Computed values

Compound; Space group; Case; Theory; Remark; Result
Sr2Ru2As2N; C2/m; -; DFT-LDA; -; mean density of states in a window of roughly ±0.4 eV centred on EF 0.506 states/eV per atom
NiCuSn2; P-3m1; Pb dopant on a Sn site, 1 in 18; r2SCAN meta-GGA; -; mean density of states in a window of roughly ±0.4 eV centred on EF 0.395 states/eV per atom
Ba2Pt3PdZn4; P-4m2; -; r2SCAN meta-GGA; -; mean density of states in a window of roughly ±0.4 eV centred on EF 0.317 states/eV per atom
BaIr8P4; P-1; Te substituting for P, 1 in 8; TM; -; mean density of states in a window of roughly ±0.4 eV centred on EF 0.444 states/eV per atom
Ca2Pd3Al4Ge; P-4m2; Sr dopant on a Ca site, 1 in 8; DFT (PBEsol); -; mean density of states in a window of roughly ±0.4 eV centred on EF 0.454 states/eV per atom
CuAl3; P-3m1; In substituting for Al (site 5 of 7), 2.08% In; r2SCAN-L; -; mean density of states in a window of roughly ±0.4 eV centred on EF 0.363 states/eV per atom
PuOF; P4/nmm; Cl dopant on an O site, 1 in 8; DFT (PBEsol); doubtful; "mean density of states in a window of roughly ±0.4 eV centred on EF 1.638 states/eV per atom; spin polarization near EF 100 %"
Y2Pt8P; Cm; neutral antisite Y on the Pt sublattice (site 2 of 5), 33-atom cell; HSE06 hybrid DFT; -; mean density of states in a window of roughly ±0.4 eV centred on EF 0.383 states/eV per atom
Hf2Ta2WC5; R-3m; Mo dopant on a W site, 1 in 4; DFT (PBEsol); -; mean density of states in a window of roughly ±0.4 eV centred on EF 0.286 states/eV per atom
HfWZn4; F-43m; -; DFT (PBEsol); doubtful: the average over energy may be far from the value at the Fermi level itself, and can even change the other way; mean density of states in a window of roughly ±0.4 eV centred on EF 0.623 states/eV per atom
Mg2NbRh4In; P4/mmm; neutral Nb vacancy, 32-atom cell; DFT (PBEsol); -; mean density of states in a window of roughly ±0.4 eV centred on EF 0.341 states/eV per atom
Ti2Ni2Al; P4/mbm; Ag dopant on a Ni site, 1 in 12; DFT-LDA; -; mean density of states in a window of roughly ±0.4 eV centred on EF 0.732 states/eV per atom
Ag11CuSn3Sb; Pmm2; neutral Ag vacancy (site 2 of 6), 32-atom cell; DFT-LDA; -; mean density of states in a window of roughly ±0.4 eV centred on EF 0.274 states/eV per atom
UOs3B2; P6/mmm; Ir dopant on an Os site, 5.56% Ir; DFT (PBEsol); -; "mean density of states in a window of roughly ±0.4 eV centred on EF 0.779 states/eV per atom; spin polarization near EF 24.99 %; total spin moment per cell 6.947 μB; largest local spin magnetic moment μ_spin 1.158 μB"
Mg6Pd5Sn; C2/m; neutral N interstitial, 24-atom cell; HSE06 hybrid DFT; -; mean density of states in a window of roughly ±0.4 eV centred on EF 0.255 states/eV per atom
Ta2PdS6; C2/m; Si substituting for S (site 3 of 3), 1 in 18; HSEsol; -; mean density of states in a window of roughly ±0.4 eV centred on EF 0.179 states/eV per atom
BaMgPt2Al; I-4m2; -; DFT (PBEsol); -; mean density of states in a window of roughly ±0.4 eV centred on EF 0.445 states/eV per atom
ZrSn3Te4S4; P2/m; -; HSE06+D3(BJ); -; mean density of states in a window of roughly ±0.4 eV centred on EF 0.154 states/eV per atom
Sr2PtPd3; R-3m; -; rev-vdW-DF2; -; mean density of states in a window of roughly ±0.4 eV centred on EF 0.509 states/eV per atom
D03 Fe3Ge; -; Cu dopant on a Fe site (next to 8 Fe), 8.33% Cu; r2SCAN meta-GGA; -; "mean density of states in a window of roughly ±0.4 eV centred on EF 0.755 states/eV per atom; spin polarization near EF -50.84 %; total spin moment per cell 26.93 μB; largest local spin magnetic moment μ_spin 2.760 μB"
HfTiN; P3m1; -; r2SCAN meta-GGA; -; mean density of states in a window of roughly ±0.4 eV centred on EF 0.687 states/eV per atom
Mg4PdAg2Sn; R-3m; neutral Mg vacancy (14-fold site), 32-atom cell; DFT (PBEsol); doubtful: the cell isn't fully relaxed; mean density of states in a window of roughly ±0.4 eV centred on EF 0.305 states/eV per atom
LiSr2RuO6; P21/c; -; r2SCAN+D3(BJ); -; "mean density of states in a window of roughly ±0.4 eV centred on EF 0.338 states/eV per atom; spin polarization near EF 74.29 %; largest local spin magnetic moment μ_spin 0.615 μB"
HfTiMo2N2; Pm; neutral antisite Mo on the Hf sublattice, 24-atom cell; MS-B86bl; -; mean density of states in a window of roughly ±0.4 eV centred on EF 0.502 states/eV per atom